Si in #11, neutral helium interstitial (He_i), 36-atom cell, from the pure elements / r²SCAN / formation energy: 0.2 eV
Sc4N2Se3 in #12 / PET-OMAD-S (machine-learned potential) / bulk modulus: 84 GPa